DFT results

optB86b-vdW run on La1 Ni1 Si2 in No. 166 finished: ΔH_f = -0.78 eV per atom